Computed values

Formula; Space group; Case; Functional; Remark; Result
InAu7O4; C2/m; +3% biaxial strain in the (100) plane, other dimensions held; PBE; doubtful; "mean distance to the closest neighbouring atom 2.143 Å; minimum first-shell distance around O 2.073 Å; longest O bond length in the first coordination shell 2.162 Å"
orthorhombic SiCO4; No. 65; at 5 GPa; LDA; -; "a 5.745 Å; b-axis lattice constant 5.781 Å; calculated density 4.262 g/cm^3; volumetric change -3.560 %"
tetragonal Zr2N2O; No. 139; -; PBE+U; doubtful; electron band mass 0.32 m₀
trigonal HfSn4Ge3; No. 156; -; SevenNet-l3i5 (machine-learned potential); without LO-TO splitting; highest optical phonon frequency at Γ 222 cm-1